{"compound": "TiWMo2Co12", "space_group": "P-6m2", "system": "V substituting for Mo, 1 in 6", "method": "r²SCAN", "ΔE_sub [eV]": -0.52}
{"compound": "MgTiCu4", "space_group": "F-43m", "system": "Zr substituting for Ti, 1 in 4", "method": "r2SCAN+SOC", "ΔE_sub [eV]": -0.53}